DFT results

With SevenNet-l3i5 (machine-learned potential), we obtain for O6 Rb2 Sn1 Te1 (space group R3) a shear modulus (VRH average) of 26.17 GPa, an isotropic Young's modulus in the Voigt–Reuss–Hill (VRH) scheme of 66.73 GPa, a C11 of 139.2 GPa, a C12 of 65.51 GPa, a C13 of 17.19 GPa and a C33 of 48.75 GPa.
With PET-OMAD-S (machine-learned potential), we obtain for Be4 Ga1 Ir1 (space group F-43m) a shear modulus (VRH average) of 125.5 GPa, an isotropic Young's modulus in the Voigt–Reuss–Hill (VRH) scheme of 301.6 GPa, a C11 of 346.6 GPa, a C12 of 79.79 GPa, a C44 of 120.4 GPa and an isotropic Poisson ratio (VRH) of 0.202.
With EAM (force field), we obtain for Cu2 Pd1 Pt5 (space group I4/mmm) a shear modulus (VRH average) of 72.88 GPa, an isotropic Young's modulus in the Voigt–Reuss–Hill (VRH) scheme of 199.7 GPa, a maximum zone-centre vibrational frequency of the computational cell of 221.5 cm⁻¹, a mixing energy relative to Pd3Cu and Pt3Cu in the Pm-3m structure of 11.61 meV/atom, an isotropic Poisson ratio (VRH) of 0.370 and a v_L (polycrystal) of 4.423 km/s.
With SevenNet-l3i5 (machine-learned potential), we obtain for Al2 Ga1 N2 P1 (space group P3m1) a shear modulus (VRH average) of 42.95 GPa, an isotropic Young's modulus in the Voigt–Reuss–Hill (VRH) scheme of 113.7 GPa, a C11 of 163.3 GPa, a C12 of 70.74 GPa, a C13 of 70.26 GPa and a C33 of 227.8 GPa.
Calculations on Al3 Cu1 Rh1 (space group I4mm) with MACE-MPA-0 (machine-learned potential) yield a shear modulus (VRH average) of 17.03 GPa, an isotropic Young's modulus in the Voigt–Reuss–Hill (VRH) scheme of 48.60 GPa, a C11 of 188.0 GPa, a C12 of 89.08 GPa, a C13 of 94.58 GPa and a C33 of 112.0 GPa.
With PBEsol, we obtain for Al1 Ga1 S2 Sr1 Te2 (space group Pnc2) a shear modulus (VRH average) of 14.53 GPa, an isotropic Young's modulus in the Voigt–Reuss–Hill (VRH) scheme of 37.06 GPa, a maximum zone-centre vibrational frequency of the computational cell of 435.9 cm⁻¹, a mixing energy relative to SrGaAlTe4 and SrGaAlS4 in the P4/nbm structure of 47.12 meV/atom, an isotropic Poisson ratio (VRH) of 0.275 and a v_L (polycrystal) of 3.283 km/s.
Calculations on ordered Hf0.75Zr0.25N (space group Pmm2) with PET-OMAD-S (machine-learned potential) yield a shear modulus (VRH average) of 152.0 GPa, an isotropic Young's modulus in the Voigt–Reuss–Hill (VRH) scheme of 377.0 GPa, an isotropic Poisson ratio (VRH) of 0.240, a v_L (polycrystal) of 5.990 km/s, a transverse sound velocity v_t of the polycrystalline aggregate of 3.503 km/s and a Debye temperature Θ_D from the average sound velocity of 513.3 K.
With LDA, we obtain for Cs1 K2 Rb1 Se2 (space group P4mm) a shear modulus (VRH average) of 9.05 GPa, an isotropic Young's modulus in the Voigt–Reuss–Hill (VRH) scheme of 23.88 GPa, a C11 of 35.29 GPa, a C12 of 10.93 GPa and a C13 of 17.45 GPa.
Calculations on H1 Hf1 N1 (space group F-43m) with PET-OMAD-S (machine-learned potential) yield a shear modulus (VRH average) of 120.4 GPa, an isotropic Young's modulus in the Voigt–Reuss–Hill (VRH) scheme of 298.9 GPa, a C11 of 376.5 GPa, a C12 of 100.6 GPa, a C44 of 109.9 GPa and an isotropic Poisson ratio (VRH) of 0.241.
Calculations on Au1 Ca1 Ga1 La1 (space group F-43m) with PET-OMat-S (machine-learned potential) yield a shear modulus (VRH average) of 20.41 GPa, an isotropic Young's modulus in the Voigt–Reuss–Hill (VRH) scheme of 54.17 GPa, a C11 of 69.09 GPa, a C12 of 43.68 GPa, a C44 of 28.05 GPa and an isotropic Poisson ratio (VRH) of 0.327.
With PET-OMat-S (machine-learned potential), we obtain for Cu2AuSn2 (space group P3m1) a shear modulus (VRH average) of 7.77 GPa, an isotropic Young's modulus in the Voigt–Reuss–Hill (VRH) scheme of 22.61 GPa, a C11 of 92.49 GPa, a C12 of 88.74 GPa, a C13 of 58.50 GPa and a C33 of 144.9 GPa.
Calculations on AuCuIn2Te4 (space group I-4) with BEEF-vdW yield a shear modulus (VRH average) of 15.13 GPa, an isotropic Young's modulus in the Voigt–Reuss–Hill (VRH) scheme of 40.07 GPa, a C11 of 50.22 GPa, a C12 of 31.89 GPa, a C13 of 31.84 GPa and a C33 of 50.37 GPa.
With MACE-MPA-0 (machine-learned potential), we obtain for La4SnSe3 (space group I4/mmm) a shear modulus (VRH average) of 32.30 GPa, an isotropic Young's modulus in the Voigt–Reuss–Hill (VRH) scheme of 82.26 GPa, a C11 of 142.8 GPa, a C12 of 18.43 GPa, a C13 of 18.56 GPa and a C33 of 147.8 GPa.
Calculations on Cd2 Mg4 Se5 Te1 (space group P1) with SevenNet-0 (machine-learned potential) yield a shear modulus (VRH average) of 15.35 GPa, an isotropic Young's modulus in the Voigt–Reuss–Hill (VRH) scheme of 41.05 GPa, a maximum zone-centre vibrational frequency of the computational cell of 266.8 cm⁻¹, a mixing energy relative to Mg2CdTe3 and Mg2CdSe3 in the Cc structure of 9.800 meV/atom, an isotropic Poisson ratio (VRH) of 0.337 and a v_L (polycrystal) of 3.933 km/s.
With SevenNet-l3i5 (machine-learned potential), we obtain for C1 Cu1 Mo2 (space group P63/mmc) a shear modulus (VRH average) of 57.88 GPa, an isotropic Young's modulus in the Voigt–Reuss–Hill (VRH) scheme of 157.9 GPa, a C11 of 238.0 GPa, a C12 of 141.9 GPa, a C13 of 174.8 GPa and a C33 of 317.1 GPa.
Calculations on Au3 Ba1 Si1 (space group I4mm) with SevenNet-l3i5 (machine-learned potential) yield a shear modulus (VRH average) of 19.37 GPa, an isotropic Young's modulus in the Voigt–Reuss–Hill (VRH) scheme of 52.81 GPa, a C11 of 96.84 GPa, a C12 of 32.81 GPa, a C13 of 58.11 GPa and a C33 of 93.28 GPa.
Calculations on Mg2 Nb1 Pd3 (space group P4/mmm) with MACE-MPA-0 (machine-learned potential) yield a shear modulus (VRH average) of 53.58 GPa, an isotropic Young's modulus in the Voigt–Reuss–Hill (VRH) scheme of 139.6 GPa, a C11 of 188.1 GPa, a C12 of 71.48 GPa, a C13 of 96.76 GPa and a C33 of 158.4 GPa.
Calculations on Pt7Ga (space group Fm-3m) with PBEsol yield a shear modulus (VRH average) of 70.14 GPa, an isotropic Young's modulus in the Voigt–Reuss–Hill (VRH) scheme of 193.6 GPa, a C11 of 341.2 GPa, a C12 of 231.8 GPa, a C44 of 82.85 GPa and an isotropic Poisson ratio (VRH) of 0.380.
Calculations on Ag1 I2 Li4 N1 (space group Immm) with PET-MAD-S 1.6 (machine-learned potential) yield a shear modulus (VRH average) of 12.48 GPa, an isotropic Young's modulus in the Voigt–Reuss–Hill (VRH) scheme of 32.61 GPa, an isotropic Poisson ratio (VRH) of 0.306, a v_L (polycrystal) of 3.362 km/s, a transverse sound velocity v_t of the polycrystalline aggregate of 1.777 km/s and a Debye temperature Θ_D from the average sound velocity of 213.8 K.
Calculations on Mg4 S5 Se3 Zn4 (space group P3m1) with PET-MAD-S 1.6 (machine-learned potential) yield a shear modulus (VRH average) of 23.92 GPa, an isotropic Young's modulus in the Voigt–Reuss–Hill (VRH) scheme of 63.32 GPa, a C11 of 94.84 GPa, a C12 of 45.32 GPa, a C13 of 36.76 GPa and a C33 of 111.1 GPa.
With PET-MAD-S 1.6+D3(BJ) (machine-learned potential), we obtain for Fr1 Li1 Mg1 Se1 Te1 (space group C2221) a shear modulus (VRH average) of 14.77 GPa, an isotropic Young's modulus in the Voigt–Reuss–Hill (VRH) scheme of 36.12 GPa, an isotropic Poisson ratio (VRH) of 0.223, a v_L (polycrystal) of 2.909 km/s, a transverse sound velocity v_t of the polycrystalline aggregate of 1.738 km/s and a Debye temperature Θ_D from the average sound velocity of 181.7 K.
With Stillinger-Weber (force field), we obtain for ordered CdS0.6Te0.4 (space group Imm2) a shear modulus (VRH average) of 29.24 GPa, an isotropic Young's modulus in the Voigt–Reuss–Hill (VRH) scheme of 73.82 GPa, an isotropic Poisson ratio (VRH) of 0.262, a v_L (polycrystal) of 4.107 km/s, a transverse sound velocity v_t of the polycrystalline aggregate of 2.331 km/s and a Debye temperature Θ_D from the average sound velocity of 253.5 K.
Calculations on Ag2 Al1 In1 S2 Se2 (space group C2) with PET-OMat-S (machine-learned potential) yield a shear modulus (VRH average) of 16.73 GPa, an isotropic Young's modulus in the Voigt–Reuss–Hill (VRH) scheme of 45.24 GPa, an isotropic Poisson ratio (VRH) of 0.352, a v_L (polycrystal) of 3.914 km/s, a transverse sound velocity v_t of the polycrystalline aggregate of 1.869 km/s and a Debye temperature Θ_D from the average sound velocity of 213.7 K.
Calculations on Cs1 Ge1 I6 Sb1 (space group P312) with PBEsol yield a shear modulus (VRH average) of 3.46 GPa, an isotropic Young's modulus in the Voigt–Reuss–Hill (VRH) scheme of 9.30 GPa, a C11 of 17.35 GPa, a C12 of 8.59 GPa and a C13 of 7.85 GPa.
With PET-MAD-S 1.6 (machine-learned potential), we obtain for Ga2 Se1 Te2 (space group Imm2) a shear modulus (VRH average) of 18.25 GPa, an isotropic Young's modulus in the Voigt–Reuss–Hill (VRH) scheme of 44.44 GPa, an isotropic Poisson ratio (VRH) of 0.217, a v_L (polycrystal) of 3.103 km/s, a transverse sound velocity v_t of the polycrystalline aggregate of 1.865 km/s and a Debye temperature Θ_D from the average sound velocity of 197.7 K.
Calculations on Cs2 Mg1 Se6 Y2 Zn1 (space group Amm2) with PET-OMAD-S (machine-learned potential) yield a shear modulus (VRH average) of 14.83 GPa, an isotropic Young's modulus in the Voigt–Reuss–Hill (VRH) scheme of 37.03 GPa, a maximum zone-centre vibrational frequency of the computational cell of 337.6 cm⁻¹, a mixing energy relative to CsYZnSe3 and CsYMgSe3 in the Cmcm structure of 0.976 meV/atom, an isotropic Poisson ratio (VRH) of 0.249 and a v_L (polycrystal) of 3.079 km/s.
With PET-OMAD-S (machine-learned potential), we obtain for Hg1 S3 Se1 Zn3 (space group R3m) a shear modulus (VRH average) of 25.98 GPa, an isotropic Young's modulus in the Voigt–Reuss–Hill (VRH) scheme of 69.02 GPa, a C11 of 105.0 GPa, a C12 of 47.14 GPa, a C13 of 43.78 GPa and a C33 of 125.4 GPa.
Calculations on InAlBAs3 (space group Pmn21) with PET-OMAD-S (machine-learned potential) yield a shear modulus (VRH average) of 39.60 GPa, an isotropic Young's modulus in the Voigt–Reuss–Hill (VRH) scheme of 100.8 GPa, an isotropic Poisson ratio (VRH) of 0.272, a hardness (Vickers, empirical estimate) of 5.979 GPa, a v_L (polycrystal) of 5.026 km/s and a transverse sound velocity v_t of the polycrystalline aggregate of 2.812 km/s.
Calculations on Hg1 Sc2 Se2 Te2 (space group C2) with PET-OMat-S (machine-learned potential) yield a shear modulus (VRH average) of 6.78 GPa, an isotropic Young's modulus in the Voigt–Reuss–Hill (VRH) scheme of 17.93 GPa, an isotropic Poisson ratio (VRH) of 0.323, a v_L (polycrystal) of 2.310 km/s, a transverse sound velocity v_t of the polycrystalline aggregate of 1.182 km/s and a Debye temperature Θ_D from the average sound velocity of 121.2 K.
Calculations on C6 Mo1 Ti3 Zr2 (space group P4/mmm) with PET-MAD-S 1.6 (machine-learned potential) yield a shear modulus (VRH average) of 163.6 GPa, an isotropic Young's modulus in the Voigt–Reuss–Hill (VRH) scheme of 398.4 GPa, a C11 of 448.4 GPa, a C12 of 166.0 GPa, a C13 of 93.91 GPa and a C33 of 510.2 GPa.
Calculations on Ca3 Pt1 Sr1 (space group Pm-3m) with PET-OMAD-S (machine-learned potential) yield a shear modulus (VRH average) of 16.96 GPa, an isotropic Young's modulus in the Voigt–Reuss–Hill (VRH) scheme of 43.20 GPa, a C11 of 70.19 GPa, a C12 of 12.67 GPa, a C44 of 11.73 GPa and an isotropic Poisson ratio (VRH) of 0.274.
With PBEsol, we obtain for B1 In2 P3 (space group I-4m2) a shear modulus (VRH average) of 40.12 GPa, an isotropic Young's modulus in the Voigt–Reuss–Hill (VRH) scheme of 104.1 GPa, a C11 of 141.7 GPa, a C12 of 39.40 GPa and a C13 of 65.24 GPa.